DFT results

According to DFT-r2SCAN, HgCd2S3 (010) (space group Cc) has a surface energy of 0.36 J/m^2. At the PBEsol with the coupling to phonons level, In3S4 (space group Fd-3m) shows an electronic specific heat coefficient γ of 12.28 mJ/(mol K²). At the phonons at Γ and the response to a field (r²SCAN+rVV10) level, Cu2CdGeTeS3 (space group Cm) (temperature: 600, carriers: holes, doping: 19) shows a static dielectric constant εs (AMSET input) of 12.2 and an effective polar-mode energy Epo of 27 meV. At the Boltzmann equation in r²SCAN level, Rb3AlO3 (space group C2/m) shows a proportion of κL due to wave-like phonon tunnelling at 300 K (Boltzmann equation, r2SCAN) of 25.00 %, a ratio of maximum to minimum directional lattice thermal conductivity at 300 K from the Boltzmann transport equation with the r2SCAN functional of 1.69, a worst-direction phonon thermal conductivity kph at 300 K (Boltzmann transport, r2SCAN) of 0.82 W/(m·K), a r2SCAN BTE mode-averaged phonon linewidth normalized by frequency at 300 K of 6.00 % and a Tr(κL)/3 (r2SCAN, T = 300 K) of 1.04 W/(m·K). At the Ziman's formula (on r²SCAN's electron-phonon coupling, with PBEsol's spin-orbit correction) level, MgNi2Sn2 (space group Pmmn) shows a phonon-limited TCR at 300 K (r2SCAN, including any SOC correction) of 0.355 % per K. At the r²SCAN+rVV10 level, Bi3ScS6 (space group P2_1/m) shows a modulus of rigidity of 25 GPa and a Young's modulus (Y) of 64 GPa. According to DFT-r2SCAN, Fe5Al2B (411) (space group I4/mcm) has a surface energy of 1.79 J/m^2. According to DFT-r2SCAN, Cd5SeS4 (space group R3m) has a largest principal value of the r2SCAN BTE lattice thermal conductivity tensor at 300 K of 8.48 W/(m·K).